Calculated properties

When Co₂AuCuSn₄ (space group P3̄m1, #164) is calculated with PET-OMat-S (machine-learned potential), the elastic stiffness coefficient c44 is 49.64 GPa, the polycrystalline Poisson's ratio ν (Hill average) is 0.330, the aggregate compressional wave velocity VP is 3.943 km/s, the vt (polycrystal) is 1.987 km/s and the Debye temperature from elastic constants is 248.7 K.
We ran MACE-MPA-0 (machine-learned potential) on FeNi₆ (space group R3̄m, #166) and found that its elastic stiffness coefficient c44 is 76.89 GPa, its polycrystalline Poisson's ratio ν (Hill average) is 0.306, its aggregate compressional wave velocity VP is 6.043 km/s, its vt (polycrystal) is 3.193 km/s and its Debye temperature from elastic constants is 476.6 K.
We ran GGA-PBEsol on Mn4Co3Ni (space group P4/mmm) and found that its elastic stiffness coefficient c44 is 133.0 GPa, its polycrystalline Poisson's ratio ν (Hill average) is 0.283, its aggregate compressional wave velocity VP is 6.404 km/s, its vt (polycrystal) is 3.521 km/s and its Debye temperature from elastic constants is 520.8 K.
We ran MACE-MPA-0 (machine-learned potential) on Ta3Ag2 (space group I4/mmm) and found that its elastic stiffness coefficient c44 is 67.80 GPa, its polycrystalline Poisson's ratio ν (Hill average) is 0.354, its aggregate compressional wave velocity VP is 3.490 km/s, its vt (polycrystal) is 1.659 km/s and its Debye temperature from elastic constants is 212.2 K.
We ran PET-OMat-S (machine-learned potential) on CaCo₂Si₂ (space group I4/mmm, #139) and found that its elastic stiffness coefficient c44 is 82.23 GPa, its polycrystalline Poisson's ratio ν (Hill average) is 0.216, its aggregate compressional wave velocity VP is 6.709 km/s, its vt (polycrystal) is 4.040 km/s and its Debye temperature from elastic constants is 538.9 K.
We ran rVV10 on BiSb₅Te₉ (space group P3m1, #156) and found that its elastic stiffness coefficient c44 is 26.71 GPa and its polycrystalline Poisson's ratio ν (Hill average) is 0.255.
When Cd3Hg3S2Se4 (space group P3m1) is calculated with SevenNet-0 (machine-learned potential), the elastic stiffness coefficient c44 is 10.42 GPa, the polycrystalline Poisson's ratio ν (Hill average) is 0.377, the aggregate compressional wave velocity VP is 3.108 km/s, the vt (polycrystal) is 1.382 km/s and the Debye temperature from elastic constants is 150.9 K.
When CaAu₃Ga (space group I4mm, #107) is calculated with MACE-MPA-0 (machine-learned potential), the elastic stiffness coefficient c44 is 10.18 GPa and the polycrystalline Poisson's ratio ν (Hill average) is 0.452.
When TiCu₂Ga (space group Fm3̄m, #225) is calculated with r²SCAN, the elastic stiffness coefficient c44 is 98.40 GPa and the polycrystalline Poisson's ratio ν (Hill average) is 0.345.
We ran PET-OMat-S (machine-learned potential) on Pb₂CaNAs (space group P4/mmm, #123) and found that its elastic stiffness coefficient c44 is 18.44 GPa, its polycrystalline Poisson's ratio ν (Hill average) is 0.357, its aggregate compressional wave velocity VP is 3.199 km/s, its vt (polycrystal) is 1.507 km/s and its Debye temperature from elastic constants is 174.5 K.
When Fe2CoPd3Ni2 (space group R3m) is calculated with MACE-MPA-0 (machine-learned potential), the elastic stiffness coefficient c44 is 61.74 GPa, the polycrystalline Poisson's ratio ν (Hill average) is 0.328, the aggregate compressional wave velocity VP is 5.200 km/s, the vt (polycrystal) is 2.631 km/s and the Debye temperature from elastic constants is 371.8 K.
When Y3Au2Cd3 (space group P-62m) is calculated with PET-OMat-S (machine-learned potential), the elastic stiffness coefficient c44 is 32.25 GPa, the polycrystalline Poisson's ratio ν (Hill average) is 0.330, the aggregate compressional wave velocity VP is 3.374 km/s, the vt (polycrystal) is 1.700 km/s and the Debye temperature from elastic constants is 195.5 K.
When VTa₈ (space group I4/mmm, #139) is calculated with PET-OMat-S (machine-learned potential), the elastic stiffness coefficient c44 is 35.55 GPa, the polycrystalline Poisson's ratio ν (Hill average) is 0.410, the aggregate compressional wave velocity VP is 3.879 km/s, the vt (polycrystal) is 1.515 km/s and the Debye temperature from elastic constants is 195.9 K.
We ran SevenNet-l3i5 (machine-learned potential) on Au7Ni2 (space group P-31m) and found that its elastic stiffness coefficient c44 is 1.18 GPa, its polycrystalline Poisson's ratio ν (Hill average) is 0.461, its aggregate compressional wave velocity VP is 2.760 km/s, its vt (polycrystal) is 0.741 km/s and its Debye temperature from elastic constants is 97.96 K.
We ran CHGNet 0.3.0 (machine-learned potential) on digadolinium carbide (space group R3̄m, #166) and found that its elastic stiffness coefficient c44 is 2.51 GPa, its polycrystalline Poisson's ratio ν (Hill average) is 0.368, its aggregate compressional wave velocity VP is 2.467 km/s, its vt (polycrystal) is 1.127 km/s and its Debye temperature from elastic constants is 130.2 K.
We ran PET-OMat-S (machine-learned potential) on Hg₅ZnS₃Se₃ (space group P3m1, #156) and found that its elastic stiffness coefficient c44 is 14.86 GPa, its polycrystalline Poisson's ratio ν (Hill average) is 0.343, its aggregate compressional wave velocity VP is 3.140 km/s, its vt (polycrystal) is 1.537 km/s and its Debye temperature from elastic constants is 170.0 K.
When Ta₅Cr₄Mo (space group P4/mmm, #123) is calculated with PET-OMat-S (machine-learned potential), the elastic stiffness coefficient c44 is 46.71 GPa, the polycrystalline Poisson's ratio ν (Hill average) is 0.367, the aggregate compressional wave velocity VP is 4.753 km/s, the vt (polycrystal) is 2.175 km/s and the Debye temperature from elastic constants is 294.1 K.
When LaPbO₂Br (space group I4mm, #107) is calculated with SevenNet-l3i5+D3(BJ) (machine-learned potential), the elastic stiffness coefficient c44 is 12.07 GPa, the polycrystalline Poisson's ratio ν (Hill average) is 0.261, the aggregate compressional wave velocity VP is 2.904 km/s, the vt (polycrystal) is 1.651 km/s and the Debye temperature from elastic constants is 194.8 K.
We ran PET-OMat-S (machine-learned potential) on BaLaFe₂O₆ (space group P4/mmm, #123) and found that its elastic stiffness coefficient c44 is 94.02 GPa, its polycrystalline Poisson's ratio ν (Hill average) is 0.264, its aggregate compressional wave velocity VP is 6.249 km/s, its vt (polycrystal) is 3.541 km/s and its Debye temperature from elastic constants is 504.2 K.
When CoPd₂PtNi₄ (space group P4/mmm, #123) is calculated with SevenNet-l3i5 (machine-learned potential), the elastic stiffness coefficient c44 is 104.7 GPa, the polycrystalline Poisson's ratio ν (Hill average) is 0.348, the aggregate compressional wave velocity VP is 5.109 km/s, the vt (polycrystal) is 2.469 km/s and the Debye temperature from elastic constants is 353.5 K.
When CdCl2-type cobalt(II) chloride is calculated with r2SCAN+rVV10, the elastic stiffness coefficient c44 is 6.70 GPa, the maximum site-projected spin moment is 2.624 μ_B and the polycrystalline Poisson's ratio ν (Hill average) is 0.294. Experiment gives CoCl2 (R-3m) an ordered moment of 3.1 μB (rhombohedral, for Co, neutron diffraction).
When ScHfAs (space group P4/nmm, #129) (in the ScHfSb lattice) is calculated with PET-OMAD-S (machine-learned potential), the elastic stiffness coefficient c44 is 38.42 GPa, the polycrystalline Poisson's ratio ν (Hill average) is 0.244, the aggregate compressional wave velocity VP is 3.750 km/s, the vt (polycrystal) is 2.182 km/s and the Debye temperature from elastic constants is 256.6 K.
We ran PET-OMat-S (machine-learned potential) on LiPtPd₂ (space group P4/mmm, #123) (in the MgPtPd₂ lattice) and found that its elastic stiffness coefficient c44 is 55.67 GPa, its polycrystalline Poisson's ratio ν (Hill average) is 0.356, its aggregate compressional wave velocity VP is 3.535 km/s, its vt (polycrystal) is 1.673 km/s and its Debye temperature from elastic constants is 224.5 K.
When AgAuZnSiTe₄ (space group I4̄, #82) is calculated with GGA-PBEsol, the elastic stiffness coefficient c44 is 25.05 GPa, the polycrystalline Poisson's ratio ν (Hill average) is 0.354, the aggregate compressional wave velocity VP is 3.422 km/s, the vt (polycrystal) is 1.625 km/s and the Debye temperature from elastic constants is 177.3 K.